- Zr-V-Al compound Zr2V3Al (space group R-3m, rhombohedral): r2SCAN density of states within about 0.4 eV of the Fermi level 1.482 states/eV per atom